Calculated properties

With rev-vdW-DF2, we obtain for CH$_{3}$ adsorbed on the (0001) face of ruthenium with an existing adlayer of 1.3 EtCp/nm² (1.59 nm² cell) a d$_{min}$(C–Ru), adsorbate C to surface Ru of 2.29 Å and a longest C-H bond length in the adsorbate of 1.13 Å.